Computed values

[GGA-PBEsol] Nb4Mn6NiBe in P-3m1, (20-21) surface, non-spin-polarized: surface energy γ = 3.35 J m⁻²
[r²SCAN] Mg7Ga4 in P-6m2, (10-11) surface: surface energy γ = 0.73 J m⁻²
[r²SCAN] AlMoO4F in C2/c, (100) surface: surface energy γ = 0.53 J m⁻²
[r²SCAN] Li3BP2O8 in C2/c, (021) surface: surface energy γ = 0.62 J m⁻²
[r²SCAN] tristrontium aluminate in I4/mmm, (001) surface: surface energy γ = 0.70 J m⁻²
[r2SCAN+rVV10] Na2Sn2Se3 in C2/c, (11-1) surface: surface energy γ = 0.37 J m⁻²
[r²SCAN] Au2MoO6 in P4_2/mnm, (101) surface (remark: perhaps lowered by a distortion): surface energy γ = 0.30 J m⁻²
[r²SCAN] Li2Mn2GaTe5 in C2, (101) surface: surface energy γ = 0.33 J m⁻²
[GGA-PBEsol] YFeCuGe2 in P2_1/m, (001) surface: surface energy γ = 1.53 J m⁻²
[r²SCAN] ZnGa4As4S in R3m, (11-20) surface: surface energy γ = 0.67 J m⁻²
[r²SCAN] NaBa2B17C in Cm, (001) surface (remark: may be polar): surface energy γ = 1.77 J m⁻²
[r2SCAN+rVV10] RbNaHfTeO6 in F-43m, (100) surface (remark: may be polar): surface energy γ = 1.47 J m⁻²